First-principles data

r²SCAN predicts that the C_O–La_Zr complex in ZrHfO₄ (space group Pc, no. 7) (polar orthorhombic phase, Hf and Zr in alternate (001) planes, charge +1, on the O site with 2 Hf at 2.13 to 2.25 Å and 2 Zr at 2.13 to 2.26 Å, atom: C with 2 O at 1.50 to 1.52 Å, 2 Hf at 2.15 to 2.38 Å, 1 Zr at 2.47 Å and 1 La at 2.76 Å, part of the defect) has a QTAIM atomic charge of C in the ground state of -0.14 e. HSE gives the Au_Si–Sb_Si complex in diamond cubic Si (space group Fd3̄m, no. 227) (charge 0, spin 1, about C3v symmetry, nucleus: Si with 4 Si at 2.36 Å, 5.9 Å from the atom with the most spin, mean of 6 alike) (remark: the ground state is unsure) a ∫(ρ↑ − ρ↓) dV over the atom's Voronoi cell of 0.034 electrons, a l = 0 projected spin population in the atom's PAW sphere of 0.003 electrons, a net p-electron spin within the atom's projector augmented-wave sphere of 0.013 electrons and a d contribution to the site's PAW-sphere spin magnetisation of 0.001 electrons. HSE06 on r2SCAN geometries gives MgZnO₂ (Pmc21) with 12.5% of the Zn sites occupied by Zr (2.6×10²¹ cm⁻³) (chemically ordered alloy, periodic neutral impurities, r2SCAN lattice of the undoped host, spin-orbit coupling neglected) (remark: not checked against measurements; the host is distorted throughout the cell) a calculated HOMO–LUMO gap of the doped supercell over the sampled k-points of 2.568 eV. optB88-vdW//rev-vdW-DF2 gives C₂H₅_ads → C₂H₄_ads + H_ads on aluminum-terminated NiAl(100) (remark: not checked against measurements) a surface reaction energy ΔE, each adsorbate in its own cell of -0.44 eV. r2SCAN+rVV10 gives a free-standing (001) film of 6 cation layers cut from monoclinic (P21/c) ZrO2 (2×1 cell, bare, doped with 1 Ce for Zr per 54 Å² cell, dopants in the second cation layer) (remark: not checked against measurements) a dopant solution energy per Ce atom, fluorite CeO₂ consumed and monoclinic ZrO₂ released of 0.178 eV per Ce and a doping-induced shift of the dopant-side vacuum level relative to the far-side vacuum level of 0.08 eV. r2SCAN+rVV10 predicts that a single V atom adsorbed on monolayer 1T-HfS₂ (remark: relaxed in another spin state, of nearly the same energy; may depend on the cell and k-mesh) has a nearest-neighbor S distance at the lowest-energy site of 2.32 Å, a height above the topmost atom of the clean surface at the most stable adsorption site of 0.84 Å, a Bader charge at the most stable site of 1.11 e and an adatom local spin magnetic moment, magnitude, by Hirshfeld analysis at the energetically most favourable site of 2.71 Bohr magnetons. HSE06 on r2SCAN geometries predicts that an O atom (bonded to 1 In and 2 Ga at 1.86 to 2.06 Å) in amorphous oxide with a metal composition of In:Ga:Zn = 1:4:1 (sample 3, generated by quenching, no defect introduced) (remark: such values missed their lab check; a learned potential made the glass) has a ¹⁷O quadrupolar coupling constant C_Q of 4.42 MHz. binary-encounter-Bethe (BEB) theory on G0W0 levels//ωB97X-D3(BJ) predicts that gaseous YMe (name: methylyttrium) (remark: not checked against measurements) has a total electron-impact ionization cross section Q_ion(8 eV) of 1.61 Å², a total electron-impact ionization cross section Q_ion(10 eV) of 3.05 Å², a total electron-impact ionization cross section Q_ion(12 eV) of 4.35 Å², a total electron-impact ionization cross section Q_ion(15 eV) of 5.95 Å², a total electron-impact ionization cross section Q_ion(20 eV) of 7.94 Å² and a total electron-impact ionization cross section Q_ion(30 eV) of 9.80 Å². GGA-PBEsol predicts that 3-atom Nb cluster on the Pt(111) surface (best structure from the search, no reaction with the substrate) (remark: the same calculation in r2SCAN+rVV10 missed its lab check; the program warned about an electronic state) has an average binding energy per atom of the supported cluster, free-atom reference (positive = bound) of 7.28 eV. harmonic transition-state theory on r2SCAN+rVV10//rev-vdW-DF2 predicts that the surface reaction AlH(CH₃)₂_ad → Al(CH₃)₂_ad + H_ad on Al-terminated Al₃Ti(110) in the presence of 6.4 coadsorbed I per nm² (slab area 1.4 × 10⁻¹⁴ cm² per cell) (remark: the same calculation in rev-vdW-DF2 missed its lab check on clean surfaces' barriers; the surface itself rearranges; the layer rearranges into a lower form than its reference; an adsorbed state may be short-lived; the layer has a lower arrangement that the search missed; the barrier may be far too high, as the path may not begin at the reactant's lowest pose; counts from the reactant's rearranged layer; the top may be too high, as its layer is in a higher form than the reactant's) has a base-10 logarithm of the forward reaction rate constant in s⁻¹ at 200 °C of 10.3, a base-10 logarithm of the forward reaction rate constant in s⁻¹ at 300 °C of 10.6 and a base-10 logarithm of the forward reaction rate constant in s⁻¹ at 400 °C of 10.8. RPBE on rescaled r2SCAN geometries gives an isolated 2.34 nm thick (001) slab of TaAs (space group I4₁md, no. 109) (at 300 K, transport along the less conducting in-plane <100> axis, 16 atomic planes, top and bottom surfaces differ, upper one terminated by Ta) (remark: not checked against measurements; a lower magnetic state may have been missed; the relaxation wasn't fully converged) a ballistic conductance divided by width (Gb/W) of 6.73 G₀/nm, a ballistic electrical conductance divided by cross-section area of 0.220 ×10¹⁵ S/m², a ballistic conductance per unit area relative to bulk of 5.44, a conductivity relative to bulk at the same constant relaxation time of 3.84 and a percentage of ballistic conductance carried by majority-spin electrons of 50 %. ωB97X-D3(BJ) predicts that the transition state of the gas-phase oxygen transfer Ir(acac)(cod) + N2O → IrO(acac)(cod) + N2 (singlet path; acac: acetylacetonate, cod: 1,5-cyclooctadiene) (remark: spin-contaminated) has an absolute value of the imaginary frequency of 632 cm⁻¹, a Hirshfeld charge of the first reactant fragment of 0.36 e and a first-reactant net spin population, absolute value of 0.67. PBEsol ΔSCF on r2SCAN+rVV10 geometries predicts that an F atom (bonded to Ta; F-Ta 1.87 Å; one of 4 alike) of intact adsorbed TaF5 on hydroxylated α-cristobalite SiO₂(101) (single silanols, 4.9 OH/nm²) (surface coverage 0.61 nm⁻²) (remark: not checked against measurements) has a ΔBE F 1s vs. gaseous TaF₅ reference averaged over 5 F atoms bonded to Ta of -1.54 eV. PBEsol on r2SCAN geometries gives interstitial zinc (Znᵢ) diffusion in ZrC (space group Fm3̄m, no. 225) (remark: not checked against measurements) a 3D migration barrier of 1.55 eV and a solution energy at the highest saddle point, relative to bulk Zn of 7.23 eV. transition-state theory with Eckart tunneling on ωB97M-V//ωB97X-D3(BJ) predicts that the homogeneous gas reaction of Ir(CH₂CHCH₂)(CO)₃ with N₂O yielding IrO(CH₂CHCH₂)(CO)₃ and N₂ by transfer of an oxygen atom (remark: this method missed its lab check on rates; the pair may be trapped as a complex; a far lower saddle may exist) has a log10 P_rxn (per collision, T = 100 °C, high-pressure limit) of -28.6, a log10 P_rxn (per collision, T = 200 °C, high-pressure limit) of -23.3, a log10 P_rxn (per collision, T = 300 °C, high-pressure limit) of -19.9 and a log10 P_rxn (per collision, T = 400 °C, high-pressure limit) of -17.4. DD-PBE0 on HSE06 geometries predicts that Cu_Hf in zircon-type HfSiO₄ (charge -2, spin 1/2, about C2v symmetry, nucleus: Hf with 8 O at 2.01 to 2.30 Å, 3.57 Å from the atom with the most spin, mean of 2 alike) (remark: hardly checked against measurements for such a metal; the isotropic part lacks core polarization) has a ¹⁷⁷Hf Fermi contact hyperfine interaction of -1.19 MHz and a ¹⁷⁷Hf dipolar HFC A_dip (A∥ = A_iso + 2A_dip) of 0.05 MHz. PBE0-D3(BJ)//ωB97X-D3(BJ) gives Ru(CH₂CHCH₂)₂ + CH₄ → RuH(CH₂CHCH₂)₂(CH₃) (gas phase, oxidative addition) (remark: the same calculation in ωB97M-V missed its lab check on transition metals' reaction enthalpies; a species has a lower, rearranged form) a ΔrH(298 K) of -5.4 kJ/mol. HSE gives the Al_La–Al_La complex in hexagonal La₂O₃ (space group P3̄m1, no. 164) (charge +1, spin 1/2, about C1 symmetry, nucleus: Al with 4 O at 1.77 to 1.85 Å and 1 Al at 2.65 Å, part of the defect, 3.35 Å from the atom with the most spin) a ²⁷Al CQ of 11.6 MHz, a η of 0.18, a ∫(ρ↑ − ρ↓) dV over the atom's Voronoi cell of -0.003 electrons and a net p-electron spin within the atom's projector augmented-wave sphere of -0.001 electrons. rev-vdW-DF2 predicts that SiH4 adsorbed on Si-terminated Mo3Si(110) precovered with 8.9 Cl per nm² (1.35 nm² cell) (remark: this method missed its lab check on clean surfaces) has an energy of adsorption (negative = exothermic) of -0.17 eV. LAK on r2SCAN geometries gives a Ga atom (bonded to 5 O; to 4 O without the defect; 2.60 Å from the defect) at interstitial H (charge -1; as a hydroxyl; nearest metals Ga at 2.4 Å, Ga at 2.5 Å, Ga at 2.6 Å, Ga at 2.6 Å and Ga at 2.9 Å) in Ga₂O₃ in the amorphous phase (remark: such values missed their lab check; a learned potential made the glass; metals trap two of the electrons; includes a lasting rearrangement of the glass) a ⁷¹Ga NMR quadrupolar coupling parameter C_Q of -14.3 MHz. r2SCAN ΔSCF gives a metal with a share of the trapped electrons at an O vacancy holding one H (charge -1; with two electrons trapped on metals) in amorphous In-Ga-Zn oxide (In:Ga:Zn = 2:3:1) (remark: not checked against measurements; a learned potential made the glass; without the cell's charged background, about 0.2 eV higher per unit of positive charge; some sites may ionize in a larger cell; some sites aren't minima in HSE06; some sites include a lasting rearrangement of the glass; most sites are probably less stable than at charge +1) an In 3d ⟨ΔEb⟩ over the 6 sites with bonds to 3 O (zero at the mean In binding energy of the film without defects) of -0.58 eV, an In 3d ⟨ΔEb⟩ over the 14 sites with bonds to 4 O (zero at the mean In binding energy of the film without defects) of -0.37 eV and an In 3d ⟨ΔEb⟩ over the 3 sites with bonds to 5 O (zero at the mean In binding energy of the film without defects) of -0.42 eV. rev-vdW-DF2 predicts that MoO₂Br₂* → MoO₂Br* + Br* on Mo(321) precovered with 6.3 Br/nm² (slab area 1.11 × 10⁻¹⁴ cm² per cell) (remark: the saddle has no imaginary mode on a rigid slab; the layer rearranges into a higher form than its reference, and a lower one may exist) has a d(Mo–Br) at the transition state for the bond being cleaved of 3.53 Å, a net adsorbate charge at the transition state from Bader analysis of -1.98 e and a zero-point energy correction to the forward activation energy of -0.01 eV. DD-RSH-CAM predicts that Agᵢ in Al₃GaP₄ (space group P4̄3m, no. 215) (alloy with an ordered atomic arrangement) (remark: a lower state may be missing; less sure for a partly filled d or f shell; this method missed its lab check) has a charge-state transition level (+/−) referenced to the VBM of 2.14 eV and a charge-state transition level (+/−) under the CBM of 0.32 eV. r²SCAN predicts that a Zn atom (neighbours O at 1.85, 1.92 and 1.95 Å; nearest metal Ga at 2.64 Å; 2.34 Å from the defect) at an O vacancy (charge +2; the missing O was bonded to 1 Ga and 3 Zn; nearest metals Ga at 2.1 Å, Zn at 2.2 Å, Zn at 2.3 Å, Zn at 2.4 Å and Zn at 3.7 Å) in amorphous Ga-Zn mixed oxide with a molar Ga-to-Zn ratio of 1:1 (remark: such values missed their lab check; a learned potential made the glass) has a C_Q(⁶⁷Zn) of 48.6 MHz and a quadrupole asymmetry parameter η of 0.66.